Ti5In in P-62m / MACE-MPA-0 (machine-learned potential) / lowest optical phonon at the zone centre (negative if imaginary): 71.53 cm⁻¹
(0001)-oriented Co2Sn3 surface in P6_3/mmc, 12.6 Å slab / OFR2 / work function: 4.2 eV
Cs2NaYbCl6 in Fm-3m, Ca substituting for Na, 1 in 4 / DFT (PBEsol) / mean distance from the doped site to its 6 nearest neighbours: 2.676 Å
(1 1 0)-oriented Hf4MnRh3 surface in P4/mmm, 9.1 Å slab / hybrid DFT (HSE06) / density of states within about 0.2 eV of the Fermi level: 0.380 states/eV per atom